Simulation summary

DFT-r2SCAN gives In3NSb2 [I-4m2] a cell volume per atom of 27 Å3/atom.